{"formula": "α-cristobalite SiO2(101) with 4.9 single silanols per nm²", "case": "band of the antisymmetric deformation of CH3 bonded to N (8 modes per cell) at the reacting site after the step Hf-O-H* + SiH(NMe2)3 → Hf-O-SiH(NMe2)2* + HNMe2 (earlier: HfCl4 binds at O-H and loses Cl as HCl, then H2O replaces the grafted group's Cl with OH, releasing HCl (three times)), 1.6 nm² cell", "xc": "PBEsol", "remark": "not checked against measurements; the product may have lower forms", "IR intensity per cell from the dynamic dipole normal to the surface [km/mol]": 22}